Simulation summary

* an O vacancy with added S near the interface of amorphous SiO2 on amorphous InGaZnO4 (model 2), 1.7 Å into the amorphous SiO2 from interface 1: TASK (remark: one site in one model; shallow levels aren't counted) stable defect charge at EF − EV = 0, with EV that of a-InGaZnO4 2 e, most stable charge state when EF lies at the CBM of a-InGaZnO4 0.00 e
* an O vacancy with added S near the interface of amorphous Al2O3 on amorphous InGaZnO4, 2.0 Å into the amorphous Al2O3 from interface 1: HSE06 (remark: one site in one model; shallow levels aren't counted) stable defect charge at EF − EV = 0, with EV that of a-InGaZnO4 2 e, most stable charge state when EF lies at the CBM of a-InGaZnO4 0.00 e